Calculated properties

## Sn$_3$Sb$_5$ [P4mm, no. 99]
PET-MAD-S 1.6 (machine-learned potential) results
bulk modulus: 36 GPa

## PbCaTi2O6 [P4/mmm], at 4.5 GPa
PBEsol results
volume: 11.4 Å³ per atom